{"compound": "monoclinic hafnia", "system": "substitutional vanadium on the Hf site, charge -2, spin 3/2, about C1 symmetry, nucleus: Hf with 7 O at 2.01 to 2.27 Å, 3.11 Å from the atom with the most spin", "method": "PBEsol on HSE06 geometries", "remark": "hardly checked against measurements for such a metal; the isotropic part lacks core polarization", "isotropic component of the ¹⁷⁷Hf hyperfine tensor [MHz]": 5.13, "dipolar ¹⁷⁷Hf hyperfine coupling constant T (A∥ = a_iso + 2T) [MHz]": 0.15}